DFT results

Calculations on Re substituting for Sr (8-fold site) in SrHfO3 [Cmcm] (1 in 8) with GGA-PBEsol (remark: doubtful: the cell's symmetry or starting geometry may have kept it from a lower structure) yield a mean distance from the doped site to its 8 nearest neighbours of 2.670 Å and a change in volume per atom of -1.794 %.